Computed values

compound; space group; method; electron density of states mass [m_e]; effective density of conduction states at 300 K [per cm³]; distance to the next conduction band [eV]; hole mass [m_e]; hole density of states mass [m_e]; effective density of valence states at 300 K [per cm³]
La2Mo3O12; P-421m; DFT (r2SCAN); 2.3; 8.6e+19; 0.20; 26; 24; 3e+21